Simulation summary

When the dissociation step *MoO(CH$_{2}$CHCH$_{2}$) → *MoO + *CH$_{2}$CHCH$_{2}$ on the (110) facet of Mo is calculated with harmonic transition-state theory on RPBE//rev-vdW-DF2 (remark: no saddle, as the path falls straight to the products), the log10 of the rate constant of the forward reaction in s⁻¹ at 200 °C is -1.3, the log10 of the rate constant of the forward reaction in s⁻¹ at 300 °C is 1.1, the log10 of the rate constant of the forward reaction in s⁻¹ at 400 °C is 2.7 and the base-10 logarithm of the per-site reverse rate constant in s⁻¹ at 300 °C and unit coverages is 5.3.
We ran harmonic transition-state theory on rev-vdW-DF2 on the reaction Zn(C2H5)2F* → Zn(C2H5)F* + C2H5* on Ru(0001) (remark: this method missed its lab check on barriers) and found that its log10 of the rate constant of the forward reaction in s⁻¹ at 200 °C is 12.2, its log10 of the rate constant of the forward reaction in s⁻¹ at 300 °C is 12.3, its log10 of the rate constant of the forward reaction in s⁻¹ at 400 °C is 12.4 and its base-10 logarithm of the per-site reverse rate constant in s⁻¹ at 300 °C and unit coverages is 6.8.
We ran harmonic transition-state theory on optB88-vdW//rev-vdW-DF2 on cyclo[C(CO)CHCHCHCH]_ads → cyclo[C(C)CHCHCHCH]_ads + O_ads at the rhodium (211) surface (remark: the same calculation in rev-vdW-DF2 missed its lab check on barriers) and found that its log10 of the rate constant of the forward reaction in s⁻¹ at 200 °C is 3.2, its log10 of the rate constant of the forward reaction in s⁻¹ at 300 °C is 4.8, its log10 of the rate constant of the forward reaction in s⁻¹ at 400 °C is 6.0, its base-10 logarithm of the per-site reverse rate constant in s⁻¹ at 300 °C and unit coverages is 3.1 and its log10 of the probability of reaction per surface impingement from the gas at 300 °C is 0.0.
When CHCCHC(a) → CHCCH(a) + C(a) on the iridium (111) surface is calculated with harmonic transition-state theory on optB88-vdW//rev-vdW-DF2 (remark: the same calculation in rev-vdW-DF2 missed its lab check on barriers), the log10 of the rate constant of the forward reaction in s⁻¹ at 200 °C is -2.8, the log10 of the rate constant of the forward reaction in s⁻¹ at 300 °C is 0.0, the log10 of the rate constant of the forward reaction in s⁻¹ at 400 °C is 2.0 and the base-10 logarithm of the per-site reverse rate constant in s⁻¹ at 300 °C and unit coverages is 0.9.
We ran harmonic transition-state theory on r2SCAN+rVV10//rev-vdW-DF2 on the reaction SiI2N(CH3)2* → SiIN(CH3)2* + I* on Si-terminated tetragonal MoSi2(112) (remark: the same calculation in rev-vdW-DF2 missed its lab check on barriers; the saddle has no imaginary mode on a rigid slab) and found that its log10 of the rate constant of the forward reaction in s⁻¹ at 200 °C is 11.9, its log10 of the rate constant of the forward reaction in s⁻¹ at 300 °C is 12.0, its log10 of the rate constant of the forward reaction in s⁻¹ at 400 °C is 12.1 and its base-10 logarithm of the per-site reverse rate constant in s⁻¹ at 300 °C and unit coverages is 8.9.
We ran harmonic transition-state theory on RPBE//rev-vdW-DF2 on Al(C$_{2}$H$_{5}$)$_{3}$I(ads) → Al(C$_{2}$H$_{5}$)$_{2}$I(ads) + C$_{2}$H$_{5}$(ads) on γ-TiAl(110) with Al termination and found that its log10 of the rate constant of the forward reaction in s⁻¹ at 200 °C is 7.4, its log10 of the rate constant of the forward reaction in s⁻¹ at 300 °C is 8.3, its log10 of the rate constant of the forward reaction in s⁻¹ at 400 °C is 9.0 and its base-10 logarithm of the per-site reverse rate constant in s⁻¹ at 300 °C and unit coverages is 7.0.
When the reaction Ti(CH3)* + H* → Ti* + CH4* on Si-terminated C54-TiSi2(111) is calculated with harmonic transition-state theory on RPBE//rev-vdW-DF2 (remark: the saddle is only one stage's, and another may be higher; DFT didn't follow the whole path), the log10(k$_{f}$/s⁻¹) at 200 °C, per site at unit coverages is 8.0, the log10(k$_{f}$/s⁻¹) at 300 °C, per site at unit coverages is 8.7, the log10(k$_{f}$/s⁻¹) at 400 °C, per site at unit coverages is 9.2 and the base-10 logarithm of the per-site reverse rate constant in s⁻¹ at 300 °C and unit coverages is 6.3.